Li2Ga [Cmcm], (100) surface by r2SCAN => surface energy σ 0.58 J/m²
(001)-oriented tetragonal Sm5Bi6 surface [P4/nmm] by r2SCAN+rVV10 => WF 4.24 eV